DFT results

oxygen-deficient m-HfO₂, S.G. P21/c, 3.12% of the oxygen sublattice vacant without charge compensation, coherent with the polar phase's (001) plane at -2% biaxial strain, in its own energetically preferred orientation, Hf₃₂O₆₂ simulation cell | DFT (PBEsol) (remark: not checked against measurements) | relative energy (polar Pca2_1 film = 0) -43.6 meV per formula unit
antipolar o-phase of Hf₀.₅Zr₀.₅O₂ with space group P 2_1/b 2_1/c 2_1/a (Pbca), -1% biaxial strain relative to the polar phase's (011) plane, lowest-energy orientation for this phase, one Hf₁₆Zr₁₆O₆₄ SQS cell | DFT (PBEsol) (remark: not checked against measurements) | relative energy (polar Pca2_1 film = 0) -16.0 meV per formula unit